DFT results

compound, system, method, remark, log10 of the binding constant at 25 °C, standard Gibbs energy of reaction at 25 °C [kJ/mol]
[Ba(H₂O)₉]²⁺ + H₂PO₄⁻ = [Ba(H₂PO₄)(H₂O)₈]⁺ + H₂O (aqueous), "ligand, in any protonation state: phosphate", ωB97M-V/SMD//B3LYP-D4 with no outer waters, this method missed its lab check; the method's mean absolute error on like measurements is 8.1 log units, 0.9, -5.3